[HSE06 (partly with r2SCAN force constants) + T-matrix and Boltzmann transport] 3C-SiC (F-43m), Ir on C's site, charge +1, no free-carrier scattering (remark: the same calculation in r2SCAN missed its lab check on dopants that give free carriers; the defect's scattering is probably a little low; from a small supercell, whose images affect the defect strongly): lattice thermal conductivity at 300 K for a defect concentration of 1 × 10¹⁷ cm⁻³ = 538 W/m·K, lattice thermal conductivity at 300 K for a defect concentration of 1 × 10¹⁸ cm⁻³ = 517 W/m·K, lattice thermal conductivity (LTC) with 1 × 10^19 defects/cm^3 at T = 300 K = 406 W/m·K, κ_ph (T = 300 K, N_def = 1 × 10²⁰ cm⁻³) = 170 W/m·K